DFT results

With r²SCAN+rVV10, we obtain for the etch step (*O)SiF3 + *Si-F → *O-*Si + SiF4(g) (SiF4 leaving, with a neighbour's F; once the site has reacted with 1 HF) on fluorine-terminated (0001) surface of α-quartz SiO₂ (9.7 F atoms per nm²) (1.44 nm² cell) a Si-F distance at the transition state (a bond that the reaction forms) of 1.71 Å, a Si-F distance at the transition state (a bond that the reaction breaks) of 2.00 Å and a Si-O distance at the transition state (a bond that the reaction breaks) of 1.96 Å.